Computed values

MgV$_2$O$_6$ (magnesium metavanadate) [C2/c] by r²SCAN -> stiffness coefficient c$_{44}$ 28.8 GPa, stiffness coefficient c$_{55}$ 34.5 GPa, stiffness coefficient c$_{66}$ 46.1 GPa, stiffness coefficient c$_{15}$ 0.0 GPa, stiffness coefficient c$_{25}$ -6.7 GPa, stiffness coefficient c$_{35}$ -0.9 GPa
NiAl2Si2 [Immm] by r²SCAN -> average QTAIM atomic volume of Ni 18.4 Å³, average QTAIM atomic volume of Al 7.6 Å³, average QTAIM atomic volume of Si 21.7 Å³
S2 Se1 Zr2 [C2/m] by r²SCAN -> spectral extent of optical hyperbolicity 0.00 eV, mean imaginary part of the interband dielectric function from 800 to 2500 nm 14
Ag1 Mg1 O6 Pt2 [Cmmm] by r2SCAN shifted to the HSE06 gap -> theoretical blueshift of the absorption onset from the bandgap 0.12 eV, energy at which direct absorption first reaches 10 per micrometre 1.93 eV, absorption coefficient at 589 nm from direct transitions 1.1 per μm, theoretical maximum power conversion efficiency of a 0.5 μm thick solar cell from direct absorption 20.8 %